DFT results

Within LAK + Landauer transport, intergranular C in bcc Mo (Σ19 (116)[1-10] symmetric tilt boundary) (solute in interstitial positions, 1.63 per nm² of boundary area) (remark: the same calculation in r2SCAN missed its lab check on pure metals' clean boundaries; may not be converged) is found to have a solute-induced increase in specific grain boundary resistance of -0.092 fΩ m², a specific resistance (resistance × area) of 0.805 fΩ m², an average probability of electron reflection of 48.9 % and an area-normalized Landauer conductance of 0.6079 ×10¹⁵ S/m².